cubic Mg-Y-Pt compound MgYPt₂ (Fm3̄m) / vdW-DF-C09 (remark: doubtful: it includes the strain energy of another functional's geometry) / formation energy -1.0 eV/atom
InGa2BAs4 (R3m) / PBEsol / formation energy 0.0 eV/atom
cubic Mg-Lu-Sc-In compound MgLuScIn (F4̄3m) / r2SCAN / formation energy -0.3 eV/atom
Hf4InSnN2 (P-6m2) / r²SCAN+SOC / formation energy -1.1 eV/atom
MnPtNi2N (P4/mmm) / MACE-MPA-0 (machine-learned potential) / formation energy -0.2 eV/atom
tetragonal Ba-Ca-La-Ni compound BaCa₂LaNi (P4/mmm) / r²SCAN+rVV10 / formation energy 0.0 eV/atom
tetragonal barium gold oxide Ba₂AuO₄ (I4/mmm) / LDA / formation energy -2.1 eV/atom
orthorhombic hafnium vanadium carbide HfVC (Fmmm) / r2SCAN / formation energy -0.2 eV/atom
cubic ordered Mg₀.₂₅Zn₁.₇₅Ge (P4̄3m) / PBEsol / formation energy 0.1 eV/atom
SrLaCu2As2 (P-3m1) / PET-OMat-S (machine-learned potential) / formation energy -0.9 eV/atom
orthorhombic Cu₂HgSiSe₂S₂ (Fmm2) / PBEsol+SOC (remark: doubtful: it includes the strain energy of another functional's geometry) / formation energy -0.4 eV/atom
tetragonal MgY₂SiN₄ (I4̄2m) / r2SCAN / formation energy -1.3 eV/atom